Calculated properties

crystal  symmetry  system  functional  computed band-gap energy [eV]
rhombohedral I₄Mo₃Se₄W  R3m  start: r²SCAN  GW (G₀W₀@r²SCAN)  1.7
tetragonal TlAuI₂ (thallium gold iodide)  I4̄2m  -  HSE06  2.0
cubic Rb₂LiYF₆ (rubidium lithium yttrium fluoride)  Fm3̄m  -  HSE06  9.3
tetragonal Rh-Pd-Ag-Cd compound RhPdAg₂Cd₄  P4/mmm  -  r²SCAN+rVV10  0.0
hexagonal Ta-Au-Be compound Ta₂AuBe₃  P6₃/mmc  -  r2SCAN  0.0
tetragonal ThZrCl₈ (thorium zirconium chloride)  I4̄  start: HSE06  GW (G₀W₀@HSE06)  5.1
LuZrH3  R-3m  -  r2SCAN  0.0
Ba(OH)F·H2O  Pm  no spin  r²SCAN+rVV10  5.3